Computed values

Compound; Functional; Remark; Bond dissociation energy D_0 [eV]
the gas-phase dissociation AsMe2(SMe) → AsMe2 + SMe; ωB97M-V//ωB97X-D3(BJ); not checked against measurements; 2.58
splitting of a free BrO2 molecule into neutral BrO and O fragments; ωB97M-V//ωB97X-D3(BJ); not checked against measurements; 1.90